First-principles data

Task: estimate the LC-ωPBE-D3(BJ)/SMD//B3LYP-D4 result for the aqueous reaction in which H2O2 combined with HCl oxidizes the silicon–silicon bond of SiF3-SiH3 (a molecular model of silicon) (3 further explicit waters, etchant at 1 mol/L, its parts already together, multistep oxidation) (remark: this method missed its lab check; in ωB97M-V/SMD it lies below a neighboring minimum, so is no barrier from that side).
Answer: ΔG_TS1 referenced to the separate reactants (Si–O bond making and H transfer, T = 25 °C) 42.9 kJ/mol

Q: What does LAK on r2SCAN geometries give for MgZnO2 (Pmc21) with 12.5% of the Zn sites occupied by Hf (2.6×10²¹ cm⁻³) (ordered alloy, periodic array of neutral dopants, at the undoped r2SCAN lattice, no spin-orbit coupling) (remark: not checked against measurements; the host is distorted throughout the cell)?
A: The theoretical mean energy of the in-gap impurity band above the valence band maximum is 2.70 eV, the theoretical lowest energy of the dopant-induced band in the gap, referenced to the top of the valence band is 2.10 eV, the theoretical energy above the VBM of the top of the impurity band in the bandgap is 2.91 eV, the fractional occupation of the impurity band in the band gap is 100 %, the fraction of the in-gap impurity band localized on Hf is 2 % and the combined contribution of the sites adjacent to the Hf dopant to the in-gap defect band is 2 %.